Simulation summary

| Compound | Symmetry | System | Functional | Formation energy [eV per atom] |
|---|---|---|---|---|
| orthorhombic Mg<sub>2</sub>GaAsN<sub>4</sub> | Pmn2<sub>1</sub>, No. 31 | - | DFT-HSE06 | -0.54 |
| monoclinic strontium yttrium niobate | P2<sub>1</sub>/c, No. 14 | - | DFT-r2SCAN | -3.39 |
| rhombohedral Cu<sub>3</sub>TaTe<sub>3</sub>S | R3m, No. 160 | - | HSE06+D3 | -0.36 |
| monoclinic LiV<sub>4</sub>O<sub>10</sub> | P2<sub>1</sub>, No. 4 | - | r²SCAN+U | -2.35 |
| BiInO2 | P21/m | - | r²SCAN+rVV10 | -1.33 |
| monoclinic BiTeSe<sub>4</sub> | P2/m, No. 10 | - | rev-vdW-DF2 | -0.08 |
| tetragonal Li<sub>2</sub>MgCdP<sub>2</sub> | P-4m2, No. 115 | - | DFT-HSE06 | -0.70 |
| rhombohedral In<sub>3</sub>TeSe<sub>3</sub> | R-3, No. 148 | - | r²SCAN+rVV10 | -0.50 |
| monoclinic FeSiB | C2/m, No. 12 | - | DFT-r2SCAN | -0.18 |
| rhombohedral Zr<sub>2</sub>Te<sub>3</sub> | R-3, No. 148 | - | DFT-r2SCAN | -1.07 |
| monoclinic Li<sub>2</sub>MnCrO<sub>4</sub> | C2/c, No. 15 | - | DFT-r2SCAN | -2.30 |
| monoclinic Cu<sub>2</sub>ZrTe<sub>3</sub> | C2/m, No. 12 | - | r²SCAN+rVV10 | -0.60 |
| tetragonal AgCd<sub>2</sub>GaO<sub>4</sub> | I-42m, No. 121 | - | DFT-HSE06 | -1.13 |
| Cu2CeTl2S4 | C2/m | - | DFT-HSE06 | -0.91 |
| tetragonal Cu<sub>5</sub>GeP | P4/mmm, No. 123 | - | DFT-r2SCAN | -0.02 |
| orthorhombic HoIrSi<sub>2</sub> | Cmcm, No. 63 | - | DFT-r2SCAN | -1.00 |
| TlZr3N | Pm-3m | - | DFT-r2SCAN | -0.85 |
| orthorhombic MgAg<sub>5</sub>Al<sub>2</sub> | Fmm2, No. 42 | - | DFT-r2SCAN | -0.08 |
| monoclinic Mn<sub>2</sub>FeAl<sub>4</sub> | C2/m, No. 12 | - | DFT-r2SCAN | -0.26 |
| tetragonal La<sub>2</sub>Ni<sub>3</sub>ZnSi<sub>4</sub> | P-4m2, No. 115 | - | DFT-r2SCAN | -0.74 |
| RuAs3O7 | C2221 | - | DFT-r2SCAN | -1.05 |
| monoclinic K<sub>2</sub>Hg<sub>3</sub>F<sub>8</sub> | C2/m, No. 12 | - | DFT-r2SCAN | -2.01 |
| Li2Tl2GeTe4 | C222 | - | r²SCAN+rVV10 | -0.49 |
| tetragonal tribarium silicate | I4/mcm, No. 140 | - | DFT-r2SCAN | -3.16 |
| monoclinic SnGe<sub>2</sub>O<sub>6</sub> | C2/c, No. 15 | no spin | DFT-r2SCAN | -1.76 |
| tetragonal ordered MgTe<sub>0.8</sub>Se<sub>0.2</sub> | I-4m2, No. 119 | - | HSEsol | -1.08 |
| rhombohedral Au<sub>3</sub>Si | R-3m, No. 166 | no spin | DFT-r2SCAN | 0.10 |
| orthorhombic Ag<sub>2</sub>ZnIn<sub>2</sub>S<sub>5</sub> | C222<sub>1</sub>, No. 20 | - | DFT-r2SCAN | -0.64 |
| monoclinic Ge<sub>2</sub>Te<sub>3</sub> | C2/c, No. 15 | - | DFT-HSE06 | -0.06 |
| monoclinic La<sub>2</sub>AuP<sub>2</sub>O | C2/m, No. 12 | - | r²SCAN+rVV10 | -1.97 |
| Fe3Pt4Ga | Pmmm | - | DFT-r2SCAN | -0.40 |
| tetragonal Ba<sub>3</sub>Ti<sub>2</sub>O<sub>7</sub> | I4/mmm, No. 139 | - | DFT-r2SCAN | -3.34 |